BiAsO4 in P2_1/c
functional: an optimally tuned hybrid (PBE-based)
tuned fraction of short-range exact exchange: 25.7 %
quadratic spread of the Wannier function used to tune the functional: 0.91 Å²